Computed values

At the HSE06 ΔSCF on r2SCAN+rVV10 geometries level, a surface Zn atom (bonded to 3 O, and to F of the adsorbate; 1.4 Å below the adsorbate-free surface's top heavy atom; one of 2 alike) beside reacted NF3 (split into NO (with O from the slab, on O) and 3 × F (on Zn)) on hydroxylated wurtzite ZnO(0001), with 5.6 bridging OH per nm² (coverage 0.92 per nm²) (remark: its lab check passed, but had no case like this; the slab has an unscreened polarization field; the slab's own field lowers the top's lines by roughly 0.2 eV against the substrate's; its calibration, in a metal, may not carry over; other products may be lower) shows a Zn 2p3/2 BE (vs. E_vac of the adsorbate-free surface, one-point calibration to experiment) of 1024.48 eV.